{"formula": "Y₁₁Rh₄Zn₉", "sg": "Cmmm, No. 65", "xc": "r²SCAN", "density of states at the Fermi level [per eV per atom]": 0.55}
{"formula": "ScMg2Co9", "sg": "R-3m", "xc": "r²SCAN", "density of states at the Fermi level [per eV per atom]": 0.72}
{"formula": "IrCuIn₂", "sg": "Amm2, No. 38", "xc": "r²SCAN", "density of states at the Fermi level [per eV per atom]": 0.44}
{"formula": "LaY₃Mg₆", "sg": "P2₁/m, No. 11", "xc": "r²SCAN", "density of states at the Fermi level [per eV per atom]": 0.79}
{"formula": "MgPdIn", "sg": "Pnma, No. 62", "xc": "r²SCAN", "density of states at the Fermi level [per eV per atom]": 0.33}
{"formula": "Ti₈Se₃", "sg": "C2/m, No. 12", "xc": "r²SCAN", "density of states at the Fermi level [per eV per atom]": 0.65}
{"formula": "Sr₂Pt₂Ge", "sg": "C2/c, No. 15", "xc": "r²SCAN", "density of states at the Fermi level [per eV per atom]": 0.46}
{"formula": "BaCu₂GaSe₄", "sg": "I4̄2m, No. 121", "xc": "r²SCAN", "density of states at the Fermi level [per eV per atom]": 0.49}
{"formula": "Ac₃MnRe₂N₈", "sg": "P3̄m1, No. 164", "xc": "r²SCAN", "density of states at the Fermi level [per eV per atom]": 0.17}
{"formula": "LaY2Mg3Ir2Pd", "sg": "Amm2", "xc": "r²SCAN", "density of states at the Fermi level [per eV per atom]": 0.58}
{"formula": "Sc₂CuZn₁₆", "sg": "R3m, No. 160", "xc": "r²SCAN", "density of states at the Fermi level [per eV per atom]": 0.28}
{"formula": "Ni₁₄CuIn", "sg": "Amm2, No. 38", "xc": "r²SCAN", "density of states at the Fermi level [per eV per atom]": 1.10}
{"formula": "Y₃Ga₃Si₂", "sg": "Cmcm, No. 63", "xc": "r²SCAN", "density of states at the Fermi level [per eV per atom]": 0.44}
{"formula": "ThGeN", "sg": "P21/m", "xc": "r²SCAN", "density of states at the Fermi level [per eV per atom]": 0.35}
{"formula": "Ba₃Pd₂P₂", "sg": "Immm, No. 71", "xc": "r²SCAN+rVV10", "density of states at the Fermi level [per eV per atom]": 0.31}
{"formula": "Mn4Ga2CN", "sg": "P-3m1", "xc": "r²SCAN", "density of states at the Fermi level [per eV per atom]": 0.25}
{"formula": "MnTi₄Te₈", "sg": "C2/m, No. 12", "xc": "r²SCAN+rVV10", "density of states at the Fermi level [per eV per atom]": 0.45}
{"formula": "Y₅Si₄", "sg": "P2₁/c, No. 14", "xc": "r²SCAN", "density of states at the Fermi level [per eV per atom]": 0.60}
{"formula": "MgCu₆In", "sg": "Amm2, No. 38", "xc": "r²SCAN", "density of states at the Fermi level [per eV per atom]": 0.31}
{"formula": "BaCa₂La", "sg": "P4/mmm, No. 123", "xc": "r²SCAN", "density of states at the Fermi level [per eV per atom]": 0.95}
{"formula": "SrRhC2", "sg": "Amm2", "xc": "r²SCAN", "density of states at the Fermi level [per eV per atom]": 0.21}
{"formula": "SrPd₂GaSb", "sg": "P4/nmm, No. 129", "xc": "r²SCAN", "density of states at the Fermi level [per eV per atom]": 0.59}
{"formula": "Ba₂Au₄Ge₃Sb", "sg": "P4̄m2, No. 115", "xc": "r²SCAN", "density of states at the Fermi level [per eV per atom]": 0.46}
{"formula": "niobium ditelluride", "sg": "Fmm2, No. 42", "xc": "r²SCAN+rVV10", "density of states at the Fermi level [per eV per atom]": 0.38}
{"formula": "Ca4Cu5Si3", "sg": "Cm", "xc": "r²SCAN", "density of states at the Fermi level [per eV per atom]": 0.29}
{"formula": "MnRh₄Ga₃", "sg": "R3̄m, No. 166", "xc": "r²SCAN", "density of states at the Fermi level [per eV per atom]": 0.17}
{"formula": "CaAuIn", "sg": "Pnma, No. 62", "xc": "r²SCAN", "density of states at the Fermi level [per eV per atom]": 0.38}
{"formula": "La₂Rh₃CuAs₄", "sg": "P4̄m2, No. 115", "xc": "r²SCAN", "density of states at the Fermi level [per eV per atom]": 0.42}
{"formula": "vanadium ditelluride", "sg": "C2/m, No. 12", "xc": "r²SCAN+rVV10", "density of states at the Fermi level [per eV per atom]": 0.47}
{"formula": "MnNiIr₂", "sg": "I4/mmm, No. 139", "xc": "r²SCAN", "density of states at the Fermi level [per eV per atom]": 0.80}
{"formula": "HfTaMo₆", "sg": "Amm2, No. 38", "xc": "r²SCAN", "density of states at the Fermi level [per eV per atom]": 0.53}
{"formula": "LaAgSn", "sg": "P6₃mc, No. 186", "xc": "r²SCAN", "density of states at the Fermi level [per eV per atom]": 0.082}